Computed values

[r2SCAN+rVV10] TlAgHg2Te4 (I-42m): average volume per atom = 35 Å^3/atom
[r2SCAN+rVV10] In2SbTe2 (Cm): calculated band gap E_g = 1.2 eV
[r2SCAN meta-GGA] Na3(ClO4)(O2) (P-42m): magnetic moment = 0.0 μB/atom
[r2SCAN+U] LaMnHfO5 (Pna21): magnetic moment = 0.0 μB/atom